DFT results

CaTiSnO5 [C2/c] | r2SCAN meta-GGA | cell volume per atom 13.3 Å³/atom
Cu2InAlS4 [I-42m], -1.5% uniaxial strain along [001] | mBEEF | cell volume per atom 19.7 Å³/atom
LaRhSn3 [I4mm] | GGA-PBEsol | cell volume per atom 24.5 Å³/atom
NbV2In3 [C2/m, monoclinic] | HISS | cell volume per atom 17.9 Å³/atom
LaRhSi [P4/nmm, tetragonal] | vdW-DF-cx (remark: doubtful: it relaxed to a cell whose proportions differ from the given one's by over 8%) | cell volume per atom 20.6 Å³/atom
Ca2TiO4 [I4/mmm, tetragonal] | rigid-ion Morse (force field) | cell volume per atom 12.4 Å³/atom
Ta10MoW [P-1, triclinic] | EAM (force field) | cell volume per atom 17.6 Å³/atom
PdInBi [P63mc, hexagonal] | HSE06 hybrid DFT | cell volume per atom 24.2 Å³/atom